Calculated properties

With HISS, we obtain for a Ta interstitial defect in corundum (aluminium oxide) (net spin 1 μB at charge +2 and 2 μB at charge +1) (remark: one charge is never the lowest (negative U); such values missed their lab check) a reorganization energy in charge state +2, from the optimized geometry of charge state +1 of 1.15 eV, a mean number of phonons emitted (Huang–Rhys factor) on relaxing in charge state +2 from the charge +1 geometry of 22, an effective phonon energy ħΩ in charge state +2, along the +2/+1 configuration coordinate of 41 meV, a reorganization energy in charge state +1, from the optimized geometry of charge state +2 of 1.17 eV, a mean number of phonons emitted (Huang–Rhys factor) on relaxing in charge state +1 from the charge +2 geometry of 21 and an effective phonon energy ħΩ in charge state +1, along the +2/+1 configuration coordinate of 45 meV.

With DFT-r2SCAN, we obtain for a C-on-Si substitution complexed with a Ge-on-Si substitution in beta-silicon nitride in P6_3/m (net spin 0 μB at charge 0 and 1 μB at charge -1, in a metastable form at charge 0) (remark: such values missed their lab check) a reorganization energy in charge state 0, from the optimized geometry of charge state -1 of 1.33 eV, a mean number of phonons emitted (Huang–Rhys factor) on relaxing in charge state 0 from the charge -1 geometry of 19, an effective phonon energy ħΩ in charge state 0, along the 0/-1 configuration coordinate of 64 meV, an effective phonon energy ħΩ in charge state -1, along the 0/-1 configuration coordinate of 41 meV and an emission FWHM at 0 K for hole capture in charge state -1 of 0.46 eV.

Calculations on a Zn substitutional complexed with a Co interstitial defect in Si (silicon) (net spin 0 μB at charge +1 and 1 μB at charge 0) with DD-r2SCAN (remark: may be a broken-symmetry spin state; the spin is unsure; from an extrapolated curve; such values missed their lab check) yield a reorganization energy in charge state +1, from the optimized geometry of charge state 0 of 0.08 eV and a mean number of phonons emitted (Huang–Rhys factor) on relaxing in charge state +1 from the charge 0 geometry of 4.2.

With DD-r2SCAN, we obtain for a Hf vacancy complexed with an O vacancy in m-hafnium dioxide (on the O site with 3 Hf neighbours at a mean 2.08 Å, net spin 0 μB at charge 0 and 1 μB at charge -1, in a metastable form at charge 0) (remark: a lower electronic state was found; one charge is never the lowest (negative U); such values missed their lab check) a reorganization energy in charge state 0, from the optimized geometry of charge state -1 of 2.98 eV and a reorganization energy in charge state -1, from the optimized geometry of charge state 0 of 4.25 eV.

Calculations on a Li-on-Ga substitution complexed with a Zn-on-Ga substitution in GaN (gallium(III) nitride) (net spin 2 μB at charge +1 and 1 μB at charge 0) with DFT-HSE06 (remark: from an extrapolated curve; such values missed their lab check) yield a reorganization energy in charge state +1, from the optimized geometry of charge state 0 of 0.89 eV and a mean number of phonons emitted (Huang–Rhys factor) on relaxing in charge state +1 from the charge 0 geometry of 21.

Calculations on a Sb-on-Hf substitution in ordered Hf0.5Zr0.5O2 in Pc (net spin 0 μB at charge -3 and 1 μB at charge -4, in a metastable form at charge -4) with DFT-HSE06 (remark: one charge is never the lowest (negative U); the same atoms are lower as another defect; from an extrapolated curve; such values missed their lab check) yield a reorganization energy in charge state -4, from the optimized geometry of charge state -3 of 1.40 eV and a mean number of phonons emitted (Huang–Rhys factor) on relaxing in charge state -4 from the charge -3 geometry of 48.

Calculations on a P-on-O substitution in ZnO (zinc(II) oxide) (net spin 0 μB at charge +1 and 1 μB at charge 0) with DD-r2SCAN (remark: one charge is never the lowest (negative U); a lower electronic state was found; from an extrapolated curve; such values missed their lab check) yield a reorganization energy in charge state 0, from the optimized geometry of charge state +1 of 3.03 eV.

With HISS, we obtain for a Co-on-Al substitution in AlN (aluminum nitride) (net spin 3 μB at charge -1 and 2 μB at charge -2) (remark: such values missed their lab check) a reorganization energy in charge state -1, from the optimized geometry of charge state -2 of 0.73 eV, a mean number of phonons emitted (Huang–Rhys factor) on relaxing in charge state -1 from the charge -2 geometry of 9.2, an effective phonon energy ħΩ in charge state -1, along the -1/-2 configuration coordinate of 72 meV, a reorganization energy in charge state -2, from the optimized geometry of charge state -1 of 0.68 eV, a mean number of phonons emitted (Huang–Rhys factor) on relaxing in charge state -2 from the charge -1 geometry of 9.1 and an effective phonon energy ħΩ in charge state -2, along the -1/-2 configuration coordinate of 65 meV.

Calculations on a Pb-on-Mg substitution in MgO (magnesia) (net spin 1 μB at charge +1 and 0 μB at charge 0) with HISS (remark: such values missed their lab check) yield a reorganization energy in charge state +1, from the optimized geometry of charge state 0 of 1.26 eV, a mean number of phonons emitted (Huang–Rhys factor) on relaxing in charge state +1 from the charge 0 geometry of 15, an effective phonon energy ħΩ in charge state +1, along the +1/0 configuration coordinate of 78 meV, a reorganization energy in charge state 0, from the optimized geometry of charge state +1 of 1.36 eV, a mean number of phonons emitted (Huang–Rhys factor) on relaxing in charge state 0 from the charge +1 geometry of 16 and an effective phonon energy ħΩ in charge state 0, along the +1/0 configuration coordinate of 81 meV.